crystal	case	method	remark	harm. freq. [cm-1]
α-cristobalite SiO2(101) with 4.9 single silanols per nm²	band of the bend of OH bonded to Si (mixed with the Si-O stretch of OH bonded to Si; motion of the slab's own bonds; the higher in wavenumber of 2 such; one mode per cell) at the reacting site before the step O-MoOCl3* + H2O → O-MoOCl2(OH)* + HCl (earlier: MoOCl4 binds at O-H and loses Cl as HCl), 1.6 nm² cell	rev-vdW-DF2	such values missed their lab check in r2SCAN+rVV10	933